Sn₃Si₂GeN₈ (Cm), at 10 GPa by DFT-r2SCAN → mean electron mass 0.30 m_e
AgBC₄N₄ (P-43m), at 6 GPa by TASK (remark: doubtful) → mean electron mass 2.96 m_e
Au2HgGeS4 (Pmn21) by WC → mean electron mass 0.43 m_e
NbTlOBr₄ (C2) by DFT (LDA) → mean electron mass 0.74 m_e
XeC₂O₄F₂ (C2/m), at 1.5 GPa by HSE06+D3(BJ) → mean electron mass 1.88 m_e
C₄H₅IN₂O (P-1), -4.5% biaxial strain in the (010) plane, other dimensions held by r²SCAN+D3(BJ)-ATM (remark: doubtful) → mean electron mass 1.44 m_e
tetragonal tungsten bronze Nb₅LaK₂O₁₅ (P4/mbm) by AM05 → mean electron mass 0.78 m_e
SnGe₆Se₃Te₄ (R3m), +0.75% biaxial strain in the (0001) plane by r²SCAN+rVV10 (remark: doubtful) → mean electron mass 0.20 m_e